Computed values

* monoclinic Ga2O3, chlorine dopant on an oxygen site neighboring a lithium dopant on a gallium site, ground-state configuration in each charge state: HSE06 (remark: the supercell may bias an open shell's anisotropy; not checked against measurements) ΔEf (q = 0) at a hydrostatic volume change ΔV/V0 = -1.5% 155 meV, ΔEf (q = 0) at a hydrostatic volume change ΔV/V0 = +1.5% -157 meV, formation enthalpy change of the defect in charge state 0 with -2% equibiaxial strain in the (001) plane 303 meV, formation enthalpy change of the defect in charge state 0 with +2% equibiaxial strain in the (001) plane -345 meV, ΔE^f (q = 0, σ ∥ [100], ε = -1%) 44 meV, ΔE^f (q = 0, σ ∥ [100], ε = +1%) -47 meV
* beta-SiC, boron dopant on a carbon site, ground-state configuration in each charge state: HSE06 (remark: not checked against measurements) ΔEf (q = 0) at a hydrostatic volume change ΔV/V0 = -1.5% 106 meV, ΔEf (q = 0) at a hydrostatic volume change ΔV/V0 = +1.5% -105 meV, strain-induced change in formation energy of the defect in charge state 0, most favourable orientation, (001) biaxial strain of -2% 77 meV, strain-induced change in formation energy of the defect in charge state 0, most favourable orientation, (001) biaxial strain of +2% -292 meV, strain-induced shift in formation energy for the lowest-energy defect orientation, uniaxial stress along [110], +1% strain, q = 0 -74 meV
* β-Si3N4 in P63/m, interstitial H next to interstitial H, in its lowest form at each charge: HSE06 (remark: not checked against measurements) ΔEf (q = 0) at a hydrostatic volume change ΔV/V0 = -1.5% 27 meV, ΔEf (q = 0) at a hydrostatic volume change ΔV/V0 = +1.5% -26 meV, formation enthalpy change of the defect in charge state 0 with -2% equibiaxial strain in the (001) plane 125 meV, formation enthalpy change of the defect in charge state 0 with +2% equibiaxial strain in the (001) plane -112 meV, strain-induced shift in formation energy for the lowest-energy defect orientation, uniaxial stress along [100], -1% strain, q = 0 20 meV, strain-induced shift in formation energy for the lowest-energy defect orientation, uniaxial stress along [100], +1% strain, q = 0 -15 meV
* theta-Al2O3, gallium dopant on an aluminum site, ground-state configuration in each charge state: HSE06 (remark: not checked against measurements) ΔEf (q = 0) at a hydrostatic volume change ΔV/V0 = -1.5% 47 meV, ΔEf (q = 0) at a hydrostatic volume change ΔV/V0 = +1.5% -46 meV, formation enthalpy change of the defect in charge state 0 with -2% equibiaxial strain in the (001) plane 81 meV, formation enthalpy change of the defect in charge state 0 with +2% equibiaxial strain in the (001) plane -86 meV, ΔE^f (q = 0, σ ∥ [100], ε = -1%) 11 meV, ΔE^f (q = 0, σ ∥ [100], ε = +1%) -11 meV
* ZB GaAs, lithium in an interstitial position, ground-state configuration in each charge state: HSE06 ΔE_form at ε_vol = -1.5% (hydrostatic), q = +1, EF at VBM 62 meV, ΔE_form at ε_vol = +1.5% (hydrostatic), q = +1, EF at VBM -59 meV, E_form(ε_biax = -2%) − E_form(ε_biax = 0), (001) plane, q = +1, EF = EV 181 meV, E_form(ε_biax = +2%) − E_form(ε_biax = 0), (001) plane, q = +1, EF = EV 51 meV, strain-induced shift in formation energy for charge state q = +1 with EF at the valence band maximum, uniaxial stress along [110], ε = -1% 83 meV, strain-induced shift in formation energy for charge state q = +1 with EF at the valence band maximum, uniaxial stress along [110], ε = +1% 12 meV
* w-AlN, rhenium dopant on an aluminum site, ground-state configuration in each charge state: HSE06 (remark: not checked against measurements) ΔE_form at ε_vol = -1.5% (hydrostatic), q = +2, EF at VBM 99 meV, ΔE_form at ε_vol = +1.5% (hydrostatic), q = +2, EF at VBM -97 meV, E_form(ε_biax = -2%) − E_form(ε_biax = 0), (001) plane, q = +2, EF = EV -29 meV, E_form(ε_biax = +2%) − E_form(ε_biax = 0), (001) plane, q = +2, EF = EV 27 meV, formation enthalpy change of the defect in charge state +2 with uniaxial loading along [100] to -1% strain, preferred orientation, Fermi energy at the valence-band edge -14 meV, formation enthalpy change of the defect in charge state +2 with uniaxial loading along [100] to +1% strain, preferred orientation, Fermi energy at the valence-band edge 8 meV
* monoclinic HfO2 in P21/c, palladium dopant on a hafnium site, ground-state configuration in each charge state: HSE06 (remark: the supercell may bias an open shell's anisotropy; not checked against measurements) ΔE_form at ε_vol = -1.5% (hydrostatic), q = -1, EF at VBM 66 meV, ΔE_form at ε_vol = +1.5% (hydrostatic), q = -1, EF at VBM -48 meV, E_form(ε_biax = -2%) − E_form(ε_biax = 0), (001) plane, q = -1, EF = EV 94 meV, E_form(ε_biax = +2%) − E_form(ε_biax = 0), (001) plane, q = -1, EF = EV -105 meV, strain-induced shift in formation energy for charge state q = -1 with EF at the valence band maximum, uniaxial stress along [100], ε = -1% 65 meV, strain-induced shift in formation energy for charge state q = -1 with EF at the valence band maximum, uniaxial stress along [100], ε = +1% -66 meV
* c-Si, substitutional sulfur neighboring fluorine in an interstitial position, ground-state configuration in each charge state: HSE06 ΔE_form at ε_vol = -1.5% (hydrostatic), q = +1, EF at VBM 104 meV, ΔE_form at ε_vol = +1.5% (hydrostatic), q = +1, EF at VBM -104 meV, formation enthalpy change of the defect in charge state +1 with uniaxial loading along [110] to -1% strain, preferred orientation, Fermi energy at the valence-band edge 40 meV
* cubic BN in F-43m, oxygen dopant on a nitrogen site neighboring an oxygen dopant on a nitrogen site, ground-state configuration in each charge state: HSE06 (remark: not checked against measurements) ΔEf (q = 0) at a hydrostatic volume change ΔV/V0 = -1.5% 151 meV, ΔEf (q = 0) at a hydrostatic volume change ΔV/V0 = +1.5% -152 meV, strain-induced change in formation energy of the defect in charge state 0, most favourable orientation, (001) biaxial strain of -2% -75 meV, strain-induced change in formation energy of the defect in charge state 0, most favourable orientation, (001) biaxial strain of +2% -503 meV, strain-induced shift in formation energy for the lowest-energy defect orientation, uniaxial stress along [110], -1% strain, q = 0 -59 meV, strain-induced shift in formation energy for the lowest-energy defect orientation, uniaxial stress along [110], +1% strain, q = 0 -306 meV
* diamond-cubic Ge in Fd-3m, N on Ge's site next to interstitial F, in its lowest form at each charge: HSE06 ΔEf (q = 0) at a hydrostatic volume change ΔV/V0 = -1.5% -56 meV, strain-induced shift in formation energy for the lowest-energy defect orientation, uniaxial stress along [110], -1% strain, q = 0 -112 meV
* low quartz (SiO2), iron dopant on a silicon site, ground-state configuration in each charge state: HSE06 (remark: the supercell may bias an open shell's anisotropy; not checked against measurements) ΔE_form at ε_vol = -1.5% (hydrostatic), q = +1, EF at VBM -14 meV, ΔE_form at ε_vol = +1.5% (hydrostatic), q = +1, EF at VBM 19 meV, E_form(ε_biax = -2%) − E_form(ε_biax = 0), (001) plane, q = +1, EF = EV -46 meV, E_form(ε_biax = +2%) − E_form(ε_biax = 0), (001) plane, q = +1, EF = EV 40 meV, formation enthalpy change of the defect in charge state +1 with uniaxial loading along [100] to -1% strain, preferred orientation, Fermi energy at the valence-band edge -15 meV, formation enthalpy change of the defect in charge state +1 with uniaxial loading along [100] to +1% strain, preferred orientation, Fermi energy at the valence-band edge 13 meV
* InGaZnO4 in P2/m, Sn on In's site next to a vacancy of Ga, with its cations ordered, in its lowest form at each charge: HSE06 (remark: the supercell may bias an open shell's anisotropy; not checked against measurements) ΔE_form at ε_vol = -1.5% (hydrostatic), q = -1, EF at VBM 37 meV, ΔE_form at ε_vol = +1.5% (hydrostatic), q = -1, EF at VBM -73 meV, E_form(ε_biax = -2%) − E_form(ε_biax = 0), (001) plane, q = -1, EF = EV 127 meV, E_form(ε_biax = +2%) − E_form(ε_biax = 0), (001) plane, q = -1, EF = EV -204 meV, strain-induced shift in formation energy for charge state q = -1 with EF at the valence band maximum, uniaxial stress along [100], ε = -1% 7 meV, strain-induced shift in formation energy for charge state q = -1 with EF at the valence band maximum, uniaxial stress along [100], ε = +1% -13 meV
* cubic diamond (C), substitutional aluminum neighboring substitutional arsenic, ground-state configuration in each charge state: HSE06 (remark: the pair may not be bound) ΔEf (q = 0) at a hydrostatic volume change ΔV/V0 = -1.5% 888 meV, ΔEf (q = 0) at a hydrostatic volume change ΔV/V0 = +1.5% -871 meV, strain-induced change in formation energy of the defect in charge state 0, most favourable orientation, (001) biaxial strain of -2% 2084 meV, strain-induced change in formation energy of the defect in charge state 0, most favourable orientation, (001) biaxial strain of +2% -2043 meV, strain-induced shift in formation energy for the lowest-energy defect orientation, uniaxial stress along [110], -1% strain, q = 0 450 meV, strain-induced shift in formation energy for the lowest-energy defect orientation, uniaxial stress along [110], +1% strain, q = 0 -570 meV
* wurtzite GaN, iron dopant on a gallium site, ground-state configuration in each charge state: HSE06 (remark: not checked against measurements) ΔE_form at ε_vol = -1.5% (hydrostatic), q = -1, EF at VBM 58 meV, ΔE_form at ε_vol = +1.5% (hydrostatic), q = -1, EF at VBM -59 meV, E_form(ε_biax = -2%) − E_form(ε_biax = 0), (001) plane, q = -1, EF = EV 47 meV, E_form(ε_biax = +2%) − E_form(ε_biax = 0), (001) plane, q = -1, EF = EV -221 meV, formation enthalpy change of the defect in charge state -1 with uniaxial loading along [100] to -1% strain, preferred orientation, Fermi energy at the valence-band edge -36 meV, formation enthalpy change of the defect in charge state -1 with uniaxial loading along [100] to +1% strain, preferred orientation, Fermi energy at the valence-band edge -54 meV
* tetragonal rutile SnO2, magnesium dopant on a tin site, ground-state configuration in each charge state: HSE06 (remark: the supercell may bias an open shell's anisotropy; not checked against measurements) ΔE_form at ε_vol = -1.5% (hydrostatic), q = -1, EF at VBM 35 meV, ΔE_form at ε_vol = +1.5% (hydrostatic), q = -1, EF at VBM -45 meV, E_form(ε_biax = -2%) − E_form(ε_biax = 0), (001) plane, q = -1, EF = EV 100 meV, E_form(ε_biax = +2%) − E_form(ε_biax = 0), (001) plane, q = -1, EF = EV -130 meV, strain-induced shift in formation energy for charge state q = -1 with EF at the valence band maximum, uniaxial stress along [100], ε = -1% 12 meV, strain-induced shift in formation energy for charge state q = -1 with EF at the valence band maximum, uniaxial stress along [100], ε = +1% -11 meV